At the rev-vdW-DF2 level, N adatom on Al-terminated Al3Ti(110) shows a shortest bond from adsorbate N to surface Al of 1.84 Å and a shortest bond from adsorbate N to surface Ti of 1.89 Å.

According to r²SCAN+rVV10, NH3 on clean Al(111) (coverage 0.91 × 10¹⁴ cm⁻², molecular state) has a shortest bond from adsorbate N to surface Al of 2.09 Å and a largest change in N-H bond length on adsorption of 0.005 Å.

At the rev-vdW-DF2 level, NH3 on the Al-terminated (001) surface of θ-phase CuAl2 shows a shortest bond from adsorbate N to surface Al of 2.08 Å and a N-H bond length within the adsorbate of 1.03 Å.

At the rev-vdW-DF2 level, Al/Co-terminated CoAl(110) with adsorbed CH3CH(CH3)NC(CH3)N shows a shortest bond from adsorbate N to surface Al of 1.89 Å, a shortest bond from adsorbate N to surface Co of 1.94 Å, a longest C-C bond length within the adsorbate of 1.53 Å and a longest C-N bond length within the adsorbate of 1.47 Å.

At the r²SCAN+rVV10 level, benzotriazole adsorbed on amorphous Al2O3 with 7.2 OH per nm² (coverage 0.90 × 10¹⁴ cm⁻², molecular state) (remark: one small patch, and a learned potential made the glass; the surface is metastable, as it has a lower form) shows a shortest bond from adsorbate N to surface Al of 2.11 Å, a shortest hydrogen bond (N-H···O, from the adsorbate's H to the acceptor) of 1.54 Å, a largest change in N-H bond length on adsorption of 0.079 Å and a largest change in N-N bond length on adsorption of -0.042 Å.

According to rev-vdW-DF2, Al/Ni-terminated NiAl(110) with adsorbed NH has a shortest bond from adsorbate N to surface Al of 1.89 Å, a shortest bond from adsorbate N to surface Ni of 1.98 Å and a N-H bond length within the adsorbate of 1.02 Å.

At the rev-vdW-DF2 level, CH3C(CH2)N adspecies on the Al termination of Al3Ta(110) shows a shortest bond from adsorbate N to surface Al of 1.88 Å, a shortest bond from adsorbate N to surface Ta of 2.43 Å, a longest C-H bond length within the adsorbate of 1.11 Å, a longest C-C bond length within the adsorbate of 1.50 Å and a C-N bond length within the adsorbate of 1.42 Å.